Simulation summary

Crystal; Symmetry; Functional; Shear modulus [GPa]; Young's modulus [GPa]
La9GaSe11; C2; r2SCAN+rVV10; 36; 93